Simulation summary

rhombohedral CdMnO₃ (cadmium manganese oxide) (No. 148) by r2SCAN+U -> magnetisation 0.62 T
Ba2RhIn (Cm) by r2SCAN+rVV10 -> nearest neighbours (Rh–In) 2.70 Å, nearest neighbours (Ba–Rh) 3.18 Å
tetragonal intermetallic Y₅AgAu₂ (No. 140) by r2SCAN meta-GGA -> states at Fermi level with spin-orbit coupling 0.95 per eV per atom
orthorhombic intermetallic Mg₅Pd₆Al (No. 71) by r2SCAN meta-GGA -> field gradient Vzz (Al) 0.26 ×10²¹ V/m², field gradient's asymmetry (Al) 0.81, quadrupole coupling size (Al) 0.909 MHz, highest NQR line (Al) 0.248 MHz